First-principles data

rev-vdW-DF2//r²SCAN+rVV10 run on otherwise H-covered Si(001)-2×1, reaction SiH3CH3(g) → SiH3* + CH3* (dissociative adsorption) at neighbouring atoms of two dimers in one row (bare Si and bare Si), 2.36 nm² cell (remark: not checked against measurements) finished: adsorption energy before reaction (negative if bound) = -0.48 eV, reaction energy (from the separated reactants to the product) = -2.50 eV